DFT results

We ran DFT-LDA on a neutral Sb-on-V antisite in SbVC2 (R3m) (28-atom cell, from the pure elements) (remark: doubtful: it includes the strain energy of another functional's geometry) and found that its E_form is 1.79 eV.

We ran GGA-PBEsol on Nb_Ta^{×} in Li2TaNbO6 (lithium tantalum niobium oxide) (No. 146) (40-atom cell, from the pure elements) and found that its E_form is 0.44 eV.